With DFT (r2SCAN), we obtain for Mn2PtAl [P6_3/mmc, #194] a formation enthalpy of -0.56 eV atom⁻¹. Calculations on Mg3Mo [P4/nmm, #129] with DFT (r2SCAN) yield a formation enthalpy of 0.04 eV atom⁻¹. With DFT (r2SCAN), we obtain for ordered In0.25Al0.75N [I-42m, #121] a formation enthalpy of -1.19 eV atom⁻¹. Calculations on NaCu2TiTe3 [R3m] with DFT (r2SCAN) yield a formation enthalpy of -0.52 eV atom⁻¹. Calculations on TiWS4 [P3m1] (no spin) with r2SCAN+rVV10 yield a formation enthalpy of -1.18 eV atom⁻¹. Calculations on ordered Ge0.5Si0.5O2 [P2/c, #13] with DFT (r2SCAN) yield a formation enthalpy of -2.30 eV atom⁻¹. Calculations on Pt3P7 [P2_1/c, #14] with r2SCAN+rVV10 yield a formation enthalpy of -0.69 eV atom⁻¹. With DFT (r2SCAN), we obtain for NbB (niobium monoboride) [I4_1/amd, #141] a formation enthalpy of -0.83 eV atom⁻¹. With DFT (r2SCAN), we obtain for ordered MnGe0.25Si0.75 [R3, #146] a formation enthalpy of -0.24 eV atom⁻¹. Calculations on Au2Ga2SiO4 [P-1] (no spin) with DFT (r2SCAN) yield a formation enthalpy of -1.65 eV atom⁻¹. With r2SCAN+U, we obtain for Li8Mn3Ti4O15 [Cmc2_1, #36] a formation enthalpy of -2.65 eV atom⁻¹. Calculations on LaMg2GaO5 [P-1] with DFT (r2SCAN) yield a formation enthalpy of -2.91 eV atom⁻¹.